Calculations on a (010) thin film of Al3Cu2 (thickness ≈ 9 Å, indexed as {331} in the underlying cubic cell, In substituted for the outermost Al) with GGA-PBEsol yield a D(E) averaged from about 0.2 eV below to about 0.2 eV above EF of 0.367 states/eV per atom.
Calculations on the V_P^{0} defect (site 1 of 3) in a sheet of SiP (supercell size: 36 atoms) with PBE+D4 (remark: doubtful: the k-mesh, or the interpolation on it, may be too coarse) yield a work function of 5.1 eV.
With PBE0@PBE, we obtain for the (110) surface of MgO (Fm-3m) (19.3 Å film) a computed bandgap energy of 4.5 eV. Measurements on bulk MgO (rock-salt, Fm-3m) find a band gap of 7.8 eV (approximate).
With r2SCAN+rVV10, we obtain for a (100) slab of PdPtSi (I-4m2) (t_film = 12.1 Å) (remark: doubtful: it includes the strain energy of another functional's geometry) a surface energy per unit area of 1.6 J m-2.
With GGA-PBEsol, we obtain for the In_As^{0} defect (site 1 of 4) in ordered InAs0.8Sb0.2 (Cm) (supercell size: 30 atoms) a total spin moment ms of the cell of 0.013 μ_B and a largest on-site spin moment of 0.001 μ_B.
Calculations on the C_As defect (site 1 of 3) in ordered InP0.25As0.75 (R3m) (1 out of 12) with GGA-PBEsol yield an energy of substitution of 3.2 eV.
With LDA, we obtain for a 2D form of ordered WS1.5Te0.5 (Pmn2_1) (1-layer-thick film) (remark: doubtful: it includes the strain energy of another functional's geometry) a heat of formation of -0.7 eV/atom.
With PBEsol+D3(BJ)-ATM, we obtain for 1T-TiTe2 (P-3m1) a D(E) averaged from about 0.2 eV below to about 0.2 eV above EF of 0.469 states/eV per atom and a Fermi velocity averaged over the Fermi surface of 4.840 10⁵ m/s.
With Tersoff (force field), we obtain for a (11-20) slab of C3Si (R3m) (t_film = 8.5 Å) a surface energy per unit area of 0.8 J m-2.
With GGA-PBE, we obtain for Ge3C5 (P-43m) a directionally averaged hole effective mass (harmonic mean) of 0.513 m_e, a G_VRH of 176.4 GPa, a modulus of elasticity (Hill average) of 411.5 GPa, an ω_max(Γ) of the simulation cell of 814.2 cm-1, a mixing energy relative to C and Ge in the Fd-3m structure of 681.2 meV atom⁻¹ and a ν_VRH of 0.167.
With GGA-PBEsol, we obtain for a (101) slab of AuNa2 (I4/mcm) (t_film = 4.4 Å) a D(E) averaged from about 0.2 eV below to about 0.2 eV above EF of 0.373 states/eV per atom.
Calculations on ordered Mg0.5Zn0.5Cl2 (Pc) with r²SCAN yield a theoretical density of 2.401 g cm⁻³, a mean nearest-neighbor separation of 2.284 angstrom, a lattice parameter a of 6.199 angstrom, a b-axis length of 6.527 angstrom, a length of lattice vector c of 10.04 angstrom and an angle between the a and c axes of the conventional cell of 128.0 °.
With GGA-PBE, we obtain for a (100) slab of NbHf5N6 (C2/m) (t_film = 4.7 Å) a D(E) averaged from about 0.2 eV below to about 0.2 eV above EF of 0.554 states/eV per atom.
With GGA-PBEsol, we obtain for N substituting for O (site 2 of 4) in Sr3Hf2TaO9 (P4/mmm) (1 in 18) a D(E) averaged from about 0.4 eV below to about 0.4 eV above EF of 0.108 states/eV per atom.
With LDA, we obtain for a 2D form of rhombohedral WS2 (2L) a computed minimum direct energy gap of 1.822 eV. In the lab, bulk WS2 (3R, R3m) shows a smallest direct gap of 2.06 eV (77 K, A exciton transition energy, exciton binding not added).
Calculations on a (100) slab of CuLaOTe (P4/nmm) (t_film = 6.2 Å) with GGA-PBEsol yield a computed bandgap energy of 0.8 eV. When bulk CuLaOTe (ZrCuSiAs type, P4/nmm) is measured, the band gap is 2.3 eV.